Calculated properties

PBEsol predicts that Y2O2Se (I4/mmm, tetragonal) has a hole mass (harmonic mean over directions) of 0.537 m_e and a highest zone-centre vibration of the computed cell of 624.5 cm⁻¹.

PBEsol gives GeSn3Si2N8 (Pm) (remark: doubtful) a hole mass (harmonic mean over directions) of 8.486 m_e.

LDA predicts that GaAl3As3Sb (Cm, monoclinic) has a hole mass (harmonic mean over directions) of 0.179 m_e, a shear modulus (Hill average) of 38.51 GPa and a Young's modulus (Hill average) of 97.55 GPa.

r2SCAN+D3(BJ) predicts that Hf3SSe5 (Cm, monoclinic) has a hole mass (harmonic mean over directions) of 0.282 m_e.